- TiS2 [R3m, No. 160]: HSE06+D3(BJ) calculated smallest direct gap 1.709 eV
- RhScLaSi2 [I-4m2, No. 119]: PBEsol frequency of the lowest Γ-point optical mode (negative values denote imaginary frequencies) 125.5 cm-1
- InAl3Sb3As [P1]: PET-OMat-S (machine-learned potential) ΔE_f -0.18 eV atom⁻¹
- Mg3Hf3Zr [P63/m]: PET-MAD-S 1.6 (machine-learned potential) elastic stiffness c44 26.73 GPa, polycrystalline Poisson's ratio ν (Hill average) 0.326, longitudinal acoustic velocity (polycrystalline average) 3.687 km/s, shear sound speed (polycrystalline) 1.874 km/s, Debye characteristic temperature from elastic data 222.8 K
- Pd2Al, (001) film, about 15 Å thick, with Au for the outermost Pd: vdW-DF3-opt1 (remark: doubtful) DOS within ~0.2 eV of E_F 0.356 states/eV per atom
- CdNaAs [Pnma, No. 62], point defect Sn_{As}, 6.25% Sn: r²SCAN avg. dopant–NN distance (9 neighbors) 3.050 Å, ΔV_atom/V_atom 1.025 %
- Mg5SSe4(010) surface [Immm, No. 71], 5.4 Å film: r2SCAN+D3(BJ) calculated smallest direct gap 3.151 eV
- Sc5ZrN6 [C2/m]: MACE-MPA-0 (machine-learned potential) V/N 11.6 Å³/atom
- Ti2GeSi3(110) surface [Pmm2, No. 25], 4.5 Å film: r2SCAN+D3(BJ)+SOC DOS within ~0.2 eV of E_F 0.536 states/eV per atom
- CdHg3Se4 [Pmn21], I substituting for Se (site 1 of 3), 1 in 16: MACE-MPA-0 (machine-learned potential) substitution energy -0.05 eV
- CoPdCuSn [P3m1], (11-20) surface, 5.8 Å film: r²SCAN mean nearest-neighbor separation 2.521 Å, geometric slab thickness excluding atomic radii 4.526 Å, closest atom–atom distance 2.370 Å
- AlCoIrTa [R3m, No. 160], point defect Ge_{Al}, 1 in 8: HSE06 calculated largest energy gap near the Fermi level 1.063 eV, calculated E_gap (HOMO-LUMO) 0.000 eV
- UN2 [Fm-3m], (111) surface, 18.1 Å film: rSCAN electron affinity 4.76 eV
- AlGa2Ta(100) surface [I4/mmm, No. 139], 3.8 Å film: HSE06 (remark: doubtful: it includes the strain energy of another functional's geometry) surface energy σ 1.88 J/m²
- VGa4O8 [C2/m, No. 12], point defect Si_{Ga} (4-fold site), 1 in 8: r2SCAN+rVV10 cell spin magnetic moment 3 μB, maximum atom-resolved spin moment 1.235 μB
- RhTiGe, (11-20) thin film, about 9 Å thick (on the ordered crystal's own axes): BEEF-vdW calculated band gap E_g 0.00 eV
- Sc6Bi2Se11S [Pm]: r2SCANh calculated band gap E_g 2.09 eV
- AlLiKCsH6 [F-43m, No. 216]: AM05 V/N 13.4 Å³/atom
- K2HSBr [P21/m], (010) surface, 7.2 Å film: HSE06 calculated smallest direct gap 3.932 eV
- Ti2ZrGeO8 [Cmm2, No. 35], neutral point defect Ti_{Ge}, 48-atom cell, from the pure elements: optB88-vdW (remark: doubtful: it includes the strain energy of another functional's geometry) defect formation enthalpy ΔH_f -4.81 eV
- Sr2SbSnP [P21/m, No. 11]: HSE06 calculated band gap E_g 0.88 eV
- LaYCrN4 [P21/m]: r²SCAN calculated band gap E_g 1.57 eV
- Sn6Co4Mg(001) surface [I-42m, No. 121], 9.3 Å film: PBEsol surface energy σ 1.27 J/m²
- Ni3Si [I4/mmm], (100) surface, 5.2 Å film: r2SCAN+rVV10 DOS within ~0.2 eV of E_F 1.142 states/eV per atom